## Sc3InN4 (Pm-3m), at 5 GPa
DFT (r2SCAN) results
unit cell dimension a: 4.518 angstrom
volumetric mass density: 5.503 g/cm³
average nearest-neighbor distance: 2.259 angstrom
shortest center-to-vertex distance in the Sc coordination polyhedron: 2.259 angstrom
longest Sc–X distance (X = first-shell neighbor): 2.259 angstrom
dilatation ΔV/V: -2.318 %

## ferroelectric LiNbO3 (R3c), -1.2% uniaxial strain along [0001]
DFT (r2SCAN) results
unit cell dimension a: 5.154 angstrom
lattice parameter c: 13.72 angstrom
volumetric mass density: 4.668 g/cm³
average nearest-neighbor distance: 1.914 angstrom
shortest center-to-vertex distance in the O coordination polyhedron: 1.880 angstrom
longest O–X distance (X = first-shell neighbor): 2.237 angstrom
lab value: unstrained LiNbO3 (ilmenite, R3c): density 4.628 g/cm³ (single crystal); unstrained LiNbO3 (trigonal R3c): a = 5.147, c = 13.856 Å (298 K)

## InAl3Sb2P2 (P3m1), +1.5% uniaxial strain along [1-100]
hybrid DFT (HSE06) results
unit cell dimension a: 4.222 angstrom
lattice parameter c: 13.73 angstrom
volumetric mass density: 3.968 g/cm³
average nearest-neighbor distance: 2.477 angstrom
shortest center-to-vertex distance in the Al coordination polyhedron: 2.373 angstrom
longest Al–X distance (X = first-shell neighbor): 2.667 angstrom

## Si2GeSn (Fmm2)
DFT (r2SCAN) results
unit cell dimension a: 4.050 angstrom
cell length b: 9.707 angstrom
lattice parameter c: 10.33 angstrom
volumetric mass density: 4.047 g/cm³
average nearest-neighbor distance: 2.448 angstrom
shortest center-to-vertex distance in the Ge coordination polyhedron: 2.425 angstrom

## γ-AlTi (P4/mmm)
DFT (r2SCAN) results
unit cell dimension a: 2.814 angstrom
lattice parameter c: 4.054 angstrom
volumetric mass density: 3.870 g/cm³
average nearest-neighbor distance: 2.814 angstrom
lab value: AlTi (tetragonal P4/mmm): a = 2.831, c = 4.067 Å (phase in multiphase Ta-doped Ti-Al alloy, XRD Rietveld refinement); AlTi (γ, tetragonal, P4/mmm): density 3.84 g/cm³

## Ni3S (Cmcm), +4.5% biaxial strain in the (001) plane
DFT (r2SCAN) results
unit cell dimension a: 6.966 angstrom
cell length b: 5.162 angstrom
lattice parameter c: 5.178 angstrom
volumetric mass density: 7.424 g/cm³
average nearest-neighbor distance: 2.172 angstrom
shortest center-to-vertex distance in the Ni coordination polyhedron: 2.122 angstrom

## MoW$_{2}$C$_{2}$Si (Amm2)
DFT (r2SCAN) results
unit cell dimension a: 2.820 angstrom
cell length b: 2.944 angstrom
lattice parameter c: 17.58 angstrom
volumetric mass density: 11.74 g/cm³
average nearest-neighbor distance: 2.249 angstrom

## ordered LaHg$_{0.75}$Zn$_{0.25}$ (P4/mmm), 8 GPa
DFT (r2SCAN) results
unit cell dimension a: 3.711 angstrom
lattice parameter c: 14.84 angstrom
volumetric mass density: 9.934 g/cm³
average nearest-neighbor distance: 3.191 angstrom
⟨d⟩ from the Hg site to its 14 NNs: 3.459 angstrom

## FrBrCl (C2/m), at 1 GPa
DFT (r2SCAN) results
unit cell dimension a: 21.79 angstrom
cell length b: 4.775 angstrom
lattice parameter c: 4.775 angstrom
volumetric mass density: 4.636 g/cm³
average nearest-neighbor distance: 2.899 angstrom
shortest center-to-vertex distance in the Cl coordination polyhedron: 2.810 angstrom

## Sn2Ge2SSe3 (R3m), +1.5% uniaxial strain along [11-20]
DFT (r2SCAN) results
unit cell dimension a: 4.021 angstrom
lattice parameter c: 43.05 angstrom
volumetric mass density: 5.335 g/cm³
average nearest-neighbor distance: 2.692 angstrom
shortest center-to-vertex distance in the Sn coordination polyhedron: 2.689 angstrom
longest Sn–X distance (X = first-shell neighbor): 3.329 angstrom

## Mg$_{3}$RbKGeP$_{4}$ (P2)
hybrid DFT (HSE06) results
unit cell dimension a: 5.971 angstrom
cell length b: 5.982 angstrom
lattice parameter c: 7.656 angstrom
volumetric mass density: 2.572 g/cm³
average nearest-neighbor distance: 2.679 angstrom
β angle of the conventional unit cell: 111.5 °

## MnTa (Pm$\bar{3}$m)
DFT (r2SCAN) results
unit cell dimension a: 3.048 angstrom
volumetric mass density: 13.83 g/cm³
average nearest-neighbor distance: 2.640 angstrom